Computed values

1. elementary step cyclo[C(CHCH2)CCHCHCH]* + O* -> cyclo[C(CHCH2)CCCHCH]* + OH* on the Ru(10-15) surface: harmonic transition-state theory on RPBE//rev-vdW-DF2 (remark: the barrier may be too low, as DFT didn't follow the whole path) base-10 logarithm of the per-site forward rate constant in s⁻¹ at 200 °C and unit coverages -5.5, base-10 logarithm of the per-site forward rate constant in s⁻¹ at 300 °C and unit coverages -2.3, base-10 logarithm of the per-site forward rate constant in s⁻¹ at 400 °C and unit coverages 0.0, log10 of the reverse rate constant in s⁻¹ at 300 °C, per site at unit coverages -1.6
2. reaction Co(EtCp)* + H* → Co* + EtCpH* on Si-terminated CoSi2(111), EtCpH: 1-ethylcyclopentadiene: harmonic transition-state theory on optB88-vdW//rev-vdW-DF2 (remark: the same calculation in rev-vdW-DF2 missed its lab check on barriers; the saddle is only one stage's, and another may be higher; DFT didn't follow the whole path; the saddle is mainly another motion than the bond's breaking) base-10 logarithm of the per-site forward rate constant in s⁻¹ at 200 °C and unit coverages -6.0, base-10 logarithm of the per-site forward rate constant in s⁻¹ at 300 °C and unit coverages -2.6, base-10 logarithm of the per-site forward rate constant in s⁻¹ at 400 °C and unit coverages -0.3, log10 of the reverse rate constant in s⁻¹ at 300 °C, per site at unit coverages 8.2
3. *AlF3 → *AlF2 + *F over Mo(111): harmonic transition-state theory on optB88-vdW//rev-vdW-DF2 (remark: the same calculation in rev-vdW-DF2 missed its lab check on barriers) lg(k_fwd/s⁻¹) at 200 °C 3.8, lg(k_fwd/s⁻¹) at 300 °C 5.4, lg(k_fwd/s⁻¹) at 400 °C 6.6, log10 of the reverse rate constant in s⁻¹ at 300 °C, per site at unit coverages 9.8, log10 of the reactive sticking coefficient at 300 °C 0.0
4. the reaction MoO2Cl* → MoOCl* + O* on Si-terminated hexagonal MoSi2(10-11): harmonic transition-state theory on rev-vdW-DF2 (remark: this method missed its lab check on barriers; only an estimate, as no saddle converged) lg(k_fwd/s⁻¹) at 200 °C 5.6, lg(k_fwd/s⁻¹) at 300 °C 6.8, lg(k_fwd/s⁻¹) at 400 °C 7.7, log10 of the reverse rate constant in s⁻¹ at 300 °C, per site at unit coverages 7.0
5. cyclo[CH2CH2CH2CHCH]* → cyclo[CH2CH2CHCHCH]* + H* on Al/Rh-terminated RhAl(110): harmonic transition-state theory on rev-vdW-DF2 (remark: this method missed its lab check on barriers) lg(k_fwd/s⁻¹) at 200 °C 5.9, lg(k_fwd/s⁻¹) at 300 °C 7.2, lg(k_fwd/s⁻¹) at 400 °C 8.2, log10 of the reverse rate constant in s⁻¹ at 300 °C, per site at unit coverages 6.9, log10 of the reactive sticking coefficient at 300 °C -0.5
6. *CH2C(CH)O → *CH2C(C)O + *H over Rh(111): harmonic transition-state theory on rev-vdW-DF2 (remark: this method missed its lab check on barriers) lg(k_fwd/s⁻¹) at 200 °C 10.3, lg(k_fwd/s⁻¹) at 300 °C 11.0, lg(k_fwd/s⁻¹) at 400 °C 11.4, log10 of the reverse rate constant in s⁻¹ at 300 °C, per site at unit coverages 9.4
7. reaction Al(N(CH3)2)3F* → Al(N(CH3)2)2F* + N(CH3)2* on Al-terminated γ-TiAl(110): harmonic transition-state theory on r²SCAN+rVV10//rev-vdW-DF2 (remark: the same calculation in rev-vdW-DF2 missed its lab check on barriers; the slab's lower magnetic state isn't used) lg(k_fwd/s⁻¹) at 200 °C 7.6, lg(k_fwd/s⁻¹) at 300 °C 8.6, lg(k_fwd/s⁻¹) at 400 °C 9.3, log10 of the reverse rate constant in s⁻¹ at 300 °C, per site at unit coverages 1.9
8. 1,3-cyclohexadiene dissociation (C6H8* → cyclo-CH2CHCHCHCHCH* + H*) on W(110), chd: 1,3-cyclohexadiene: harmonic transition-state theory on RPBE//rev-vdW-DF2 lg(k_fwd/s⁻¹) at 200 °C 11.7, lg(k_fwd/s⁻¹) at 300 °C 12.0, lg(k_fwd/s⁻¹) at 400 °C 12.3, log10 of the reverse rate constant in s⁻¹ at 300 °C, per site at unit coverages 6.3, log10 of the reactive sticking coefficient at 300 °C 0.0
9. elementary step Al(N(CH3)2)3Cl* → Al(N(CH3)2)2Cl* + N(CH3)2* over the Al-terminated (110) surface of Al3Ta: harmonic transition-state theory on RPBE//rev-vdW-DF2 (remark: the barrier may be too low, as DFT didn't follow the whole path) lg(k_fwd/s⁻¹) at 200 °C 10.3, lg(k_fwd/s⁻¹) at 300 °C 10.7, lg(k_fwd/s⁻¹) at 400 °C 11.1, log10 of the reverse rate constant in s⁻¹ at 300 °C, per site at unit coverages -0.8
10. *CH3NHC → *CH2NHC + *H over Ni(111): harmonic transition-state theory on RPBE//rev-vdW-DF2 lg(k_fwd/s⁻¹) at 200 °C -3.3, lg(k_fwd/s⁻¹) at 300 °C -0.7, lg(k_fwd/s⁻¹) at 400 °C 1.2, log10 of the reverse rate constant in s⁻¹ at 300 °C, per site at unit coverages 9.1
11. c-[CCCH2CH2CCCH2CH]* → CCH2CH2CCCH2CHC* on Ir(111): harmonic transition-state theory on RPBE//rev-vdW-DF2 lg(k_fwd/s⁻¹) at 200 °C 2.8, lg(k_fwd/s⁻¹) at 300 °C 4.6, lg(k_fwd/s⁻¹) at 400 °C 5.9, log10 of the reverse rate coefficient in s⁻¹ at 300 °C -4.0